{"compound": "tetragonal BaCuZnAs2", "space_group": "I-4m2, no. 119", "method": "PET-OMat-S (machine-learned potential)", "elastic constant C44 [GPa]": 21.64, "Poisson's ratio (Hill average)": 0.324}